Relaxed structures from a DFT study of a regular C-C bond near the interface of SiO2 on the polar faces of 4H-SiC (model 4)

They can include metastable forms and reference structures, such as a clean host or a free molecule. Learned potentials proposed many of the starting structures, and made any amorphous part.

A reaction's end (C92H9O62Si118, charge +1), relaxed in HSE06:
281
Lattice="11.0972 0 0 -0.4268 11.089 0 -0.2095 -0.4619 25.8273" pbc="T T T"
C 10.216 9.21 0.564
C 1.646 0.39 0.731
C 9.739 1.121 0.734
C 6.713 1.917 0.705
C 0.763 3.327 0.729
C 8.886 4.121 0.663
C 7.177 9.961 0.68
C 3.771 2.571 0.849
C 5.923 4.713 0.823
C 2.947 5.531 0.796
C -0.04 6.279 0.777
C 8.047 7.029 0.809
C 5.071 7.734 0.843
C 2.187 8.56 0.773
C 4.182 10.662 0.763
Si 6.319 0.149 1.267
Si 8.452 2.371 1.311
Si 1.683 6.788 1.321
Si 9.771 7.518 1.323
Si 0.806 9.742 1.323
Si 8.92 10.455 1.264
Si 3.35 0.838 1.393
Si 0.351 1.605 1.359
Si 2.48 3.814 1.372
Si 10.595 4.569 1.355
Si 7.627 5.303 1.391
Si 4.647 6.002 1.377
Si 6.772 8.238 1.394
Si 5.446 3.055 1.534
Si 3.843 8.967 1.532
C 6.352 0.125 3.205
C 0.365 1.595 3.247
C 8.472 2.347 3.223
C 10.604 4.556 3.248
C 1.664 6.788 3.233
C 9.766 7.522 3.23
C 0.796 9.721 3.226
C 8.913 10.457 3.189
C 3.356 0.842 3.28
C 2.491 3.81 3.269
C 7.626 5.291 3.278
C 4.657 6.014 3.278
C 6.777 8.255 3.277
C 5.479 3.057 3.366
C 3.81 8.982 3.364
Si 9.75 1.1 3.844
Si 1.643 0.358 3.872
Si 6.782 1.829 3.891
Si 3.76 2.57 3.917
Si 0.783 3.322 3.875
Si 8.905 4.059 3.88
Si 5.927 4.795 3.919
Si 2.933 5.539 3.871
Si -0.052 6.289 3.853
Si 8.063 7.022 3.879
Si 5.087 7.739 3.921
Si 2.076 8.495 3.891
Si 10.184 9.236 3.854
Si 7.204 9.983 3.852
Si 4.231 10.723 3.9
C 9.751 1.099 5.746
C -0.058 6.28 5.749
C 10.182 9.239 5.749
C 1.645 0.36 5.761
C 6.781 1.833 5.78
C 3.775 2.573 5.792
C 0.785 3.317 5.761
C 8.905 4.052 5.769
C 5.926 4.796 5.794
C 2.93 5.539 5.759
C 8.055 7.016 5.769
C 5.075 7.75 5.795
C 2.071 8.498 5.773
C 7.201 9.981 5.753
C 4.224 10.719 5.783
Si 8.055 0.605 6.402
Si 5.072 1.347 6.411
Si 2.064 2.089 6.392
Si 10.18 2.819 6.394
Si 7.204 3.559 6.409
Si 4.21 4.304 6.39
Si 1.219 5.044 6.373
Si 9.334 5.779 6.385
Si 6.348 6.519 6.41
Si 3.357 7.262 6.392
Si 0.362 8.005 6.386
Si 8.476 8.746 6.383
Si 5.501 9.483 6.406
Si 2.508 10.224 6.391
Si 10.605 10.963 6.381
C -0.063 -0.12 8.278
C 8.051 0.605 8.303
C 5.073 1.34 8.306
C 2.068 2.097 8.279
C 10.178 2.816 8.301
C 7.204 3.559 8.31
C 4.213 4.298 8.272
C 1.219 5.042 8.263
C 9.327 5.776 8.281
C 6.334 6.518 8.297
C 3.356 7.26 8.282
C 0.36 8.005 8.284
C 8.471 8.744 8.281
C 5.498 9.481 8.309
C 2.509 10.223 8.285
Si 1.652 0.374 8.882
Si 9.748 1.09 8.93
Si 6.776 1.837 8.934
Si 3.785 2.575 8.881
Si 0.786 3.328 8.902
Si 8.912 4.055 8.926
Si 5.912 4.788 8.905
Si 2.93 5.524 8.87
Si -0.06 6.267 8.879
Si 8.04 7.012 8.886
Si 5.058 7.757 8.915
Si 2.078 8.494 8.889
Si 10.175 9.249 8.89
Si 7.206 9.976 8.932
Si 4.213 10.704 8.931
C 2.932 5.508 10.746
C 1.659 0.384 10.756
C 9.74 1.087 10.842
C 6.775 1.838 10.836
C 3.79 2.566 10.754
C 0.783 3.334 10.805
C 8.914 4.06 10.836
C 5.903 4.781 10.796
C -0.055 6.266 10.761
C 8.032 7.009 10.76
C 5.052 7.759 10.818
C 2.076 8.487 10.775
C 10.179 9.254 10.774
C 7.206 9.978 10.84
C 4.21 10.698 10.842
Si 1.661 6.743 11.347
Si 9.754 7.51 11.319
Si 0.804 9.749 11.35
Si 3.364 0.871 11.416
Si 0.36 1.595 11.387
Si 5.466 3.051 11.431
Si 2.519 3.773 11.373
Si 7.606 5.285 11.407
Si 4.619 6.022 11.382
Si 6.774 8.251 11.422
Si 6.348 0.115 11.475
Si 8.478 2.34 11.482
Si 10.615 4.58 11.476
Si 3.755 8.973 11.474
Si 8.909 10.444 11.514
C 9.747 7.507 13.139
C 0.345 1.594 13.248
C 1.698 6.679 13.214
C 0.846 9.798 13.195
C 3.403 1.031 13.333
C 5.299 3.003 13.35
C 2.633 3.642 13.279
C 7.561 5.272 13.294
C 4.592 6.024 13.278
C 6.778 8.246 13.313
C 6.346 0.119 13.377
C 8.459 2.355 13.409
C 10.643 4.603 13.487
C 3.728 8.973 13.451
C 8.921 10.414 13.559
Si 1.674 0.416 13.848
C 3.776 2.561 13.755
Si 2.929 5.425 13.778
Si 8.094 7.014 13.812
Si 0.839 3.264 13.875
Si 5.814 4.76 13.881
Si -0.014 6.477 13.928
Si 5.088 7.721 13.91
Si 1.901 8.43 13.923
Si 10.347 9.103 13.93
Si 9.778 1.114 13.996
Si 6.724 1.857 14.003
Si 8.855 4.109 14.011
Si 4.187 10.754 13.962
Si 7.13 9.94 14.066
H 3.755 2.575 14.847
C 0.379 8.011 15.14
O 8.425 6.978 15.425
O 1.513 0.466 15.498
O 5.611 4.895 15.508
O 5.375 7.509 15.52
O 10.095 1.297 15.618
O 6.903 1.938 15.633
O 0.987 3.053 15.556
H 2.132 4.242 15.631
O 8.606 4.355 15.636
O 2.698 5.075 15.588
O 4.23 10.671 15.603
O 6.742 9.87 15.69
Si 0.511 1.566 16.16
H 0.372 8.079 16.221
Si 8.442 5.746 16.478
Si 5.606 6.212 16.463
Si 5.426 10.223 16.611
Si 6.692 1.864 17.232
Si 2.871 5.505 17.261
O 7.017 6.015 17.27
O 9.759 5.747 17.402
O 4.246 6.318 17.367
O 1.407 6.114 17.515
O 6.209 0.376 17.565
O 5.486 2.889 17.562
O 0.61 1.508 17.745
O 4.852 9.202 17.752
O 3.19 4.157 18.051
O 7.974 2.044 18.216
Si -0.069 6.229 18.252
O -0.379 7.781 18.566
Si 4.498 3.422 18.713
O 10.527 10.403 19.094
Si 0.256 0.895 19.205
Si 4.571 9.607 19.314
O 3.92 -0.289 19.49
O 3.79 2.253 19.503
O 0.038 5.247 19.544
Si -0.024 8.972 19.608
O 5.434 4.31 19.696
O 1.577 8.986 19.731
O 10.11 1.774 19.765
Si 8.49 1.961 19.77
O 5.948 9.978 20.009
O 1.593 0.959 20.113
Si 3.211 0.956 20.22
O 2.241 6.453 20.204
O 4.018 8.332 20.152
O 7.94 3.365 20.403
Si 2.521 8.007 20.605
O 7.948 0.747 20.706
Si 1.072 5.457 20.76
Si 6.471 3.884 20.888
O 8.245 9.274 20.939
O 10.568 8.524 21.076
Si 7.055 10.337 21.089
O 1.781 4.156 21.409
O 5.813 2.599 21.602
O 8.588 6.762 21.742
O 3.651 1.088 21.78
Si 9.156 8.276 21.806
O 6.573 5.142 21.886
O 0.382 6.202 22.012
O 2.147 8.201 22.18
Si 4.578 2.175 22.532
O 6.543 10.069 22.606
Si 7.506 6.116 22.768
O 3.788 3.532 22.922
Si 2.433 4.369 22.901
Si 1.381 7.03 23.019
O 2.59 5.949 23.289
O 6.642 7.384 23.382
O 9.2 8.583 23.407
Si 6.244 8.948 23.746
O 5.203 1.572 23.903
O 8.244 5.184 23.909
O 4.64 9.033 23.971
O 0.984 1.427 24.133
O 7.656 2.561 24.071
O 10.126 3.267 24.113
O 1.487 3.908 24.095
O -0.009 10.061 24.094
O 2.972 -0.346 24.17
O 0.335 7.474 24.167
Si 10.381 8.685 24.524
Si 8.657 3.74 24.599
Si 1.476 0.005 24.705
Si 0.473 2.844 24.71
Si 6.276 2.29 24.884
Si 3.467 9.623 24.901
O 7.033 9.458 25.067
O 5.748 3.843 25.25
O 2.454 8.331 25.23
H 9.538 0.673 25.462
H 2.77 5.076 25.534
H -0.251 5.805 25.511
H 7.799 6.559 25.546
H 3.631 2.119 25.584
H 4.799 7.281 25.579
